Calculated properties

Pt2NiSn in #123 was studied in HSE06, where its enthalpy of formation equals -0.46 eV/atom.

Within PBEsol, ZrAuSn in #62 is found to have a crystallographic density Dx of 11.17 g/cm³, a mean nearest-neighbour distance of 2.788 angstrom, a unit cell dimension a of 6.611 angstrom, a lattice constant b of 4.537 angstrom, a unit-cell edge length c of 8.069 angstrom and an average nearest-neighbor distance at the 10-coordinate Au site of 2.983 angstrom.

Within MACE-MPA-0 (machine-learned potential), TaRh5 in #65 is found to have an incompressibility of 272 GPa.

Within r2SCAN, Au3Cd in I4/mmm is found to have a crystallographic density Dx of 16.12 g/cm³, a mean nearest-neighbour distance of 2.944 angstrom, a unit cell dimension a of 4.163 angstrom, a unit-cell edge length c of 8.360 angstrom and an average nearest-neighbor distance at the 12-coordinate Cd site of 2.948 angstrom.

Within HSE06, RbMgP in #129 is found to have an enthalpy of formation of -0.70 eV/atom.

MgGa2GeN4 in #38 was studied in MACE-MPA-0+D3(BJ) (machine-learned potential), where its energy per atom referenced to the I-42m atomic arrangement equals 105.7 meV atom⁻¹.

NbVO5 in Cc (+3% uniaxial strain along [010], other dimensions held) was studied in PBEsol, where its reciprocal of the direction-averaged inverse hole effective mass equals 2.483 m₀, its E_strained − E_unstrained equals 5.149 meV atom⁻¹ and its longitudinal stress in uniaxial tension (+) or compression (−) equals 5.380 GPa.

PbMg3SeTe3 in #25 was studied in PET-OMat-S+D3(BJ) (machine-learned potential), where its cell volume per atom equals 34.5 Å³ per atom.

Within r2SCAN+rVV10, Sc2InSe in P63/mmc is found to have an enthalpy of formation of -1.16 eV/atom.

Li2O in #62 was studied in r2SCAN (remark: doubtful: the differences between the cells may be largely numerical noise or rounding), where its electron band mass equals 0.83 m₀.

Within PBEsol, HfTiMo2O10 in #2 (ε = +2.4% along [001], all other strain components zero) is found to have a calculated band gap of 2.17 eV.

Within PET-OMat-S (machine-learned potential), Zn4SSe3 in #31 is found to have an enthalpy of formation of -0.73 eV/atom.

Na4TeO5 in I4 (+1% biaxial strain in the (110) plane) was studied in TPSSh, where its calculated smallest direct gap equals 3.196 eV.

SrLa2HfO6 in #148 was studied in HSE06, where its enthalpy of formation equals -3.49 eV/atom.

Mg4NiRhFe2Sb4 in #23 was studied in r2SCAN, where its net spin moment equals 0.45 μ_B/atom.

Cd4Se3Te in #8 ((100) plane strained biaxially by +1.2%) was studied in MACE-MPA-0 (machine-learned potential), where its cell volume per atom equals 32.3 Å³ per atom.